reaction Mo(PhEt)2* → Mo(cyclo[C(CHCH3)CHCHCHCHCH])(PhEt)* + H* on Mo(110), PhEt: ethylbenzene by rev-vdW-DF2 (remark: this method missed its lab check) => E_TS − E_IS, with the adsorbed reactant as initial state 0.38 eV, E_TS − E(gas-phase reactant) -1.82 eV
gaseous bis(dimethylamino)dimethylsilane (SiMe2(NMe2)2), C atom (bonded to 3 H and N; one of 4 alike), isolated molecule by r2SCAN ΔSCF on r2SCAN+rVV10 geometries => carbon 1s ionisation energy referred to the vacuum level and calibrated against one measured line 291.00 eV, C 1s CLS relative to C coordinated to 4 H in an isolated CH₄ molecule 0.16 eV, initial-state term of ΔE_B(C 1s) relative to C attached to 4 H in CH₄ gas 0.90 eV, core-hole screening part of the C 1s CLS relative to C coordinated to 4 H in an isolated CH₄ molecule -0.74 eV
bare Ru(0001), C atom (in CH3; bonded to 3 H, and to 3 Ru of the surface) of reacted SiMe3(OEt) (split into C4H11OSi (on Ru) and CH3 (on Ru)), coverage 0.99 per nm² by r2SCAN+rVV10 (remark: other products may be lower) => min. C-H bond distance 1.11 Å, length of the longest carbon–hydrogen bond 1.12 Å, minimum adsorbate–substrate bond length d(C–Ru) 2.27 Å, longest C–Ru(surf) bond length 2.30 Å, height along the surface normal, measured from the adsorbate-free slab's topmost heavy atom 1.7 Å
interfacial Bi in the Cu(111)/Al₂O₃(0001) coincidence interface (alpha polymorph of Al₂O₃, O-terminated), 0.72 nm² of interface per solute atom, surface cell ratio 13:4, relative rotation 13.9°, residual Al₂O₃ strain -4.2% / -4.2% by DFT-PBEsol (remark: the same calculation in r2SCAN missed its lab check; an idealized interface, with no sites tried inside the Al2O3; the fracture surfaces are metastable; the conductor would break within itself first; the bare oxygen-rich face may have a lower form) => change in ideal work of separation per segregant atom, Rice-Wang thermodynamic model, segregant on the Cu fracture surface (negative if embrittling) -1.95 eV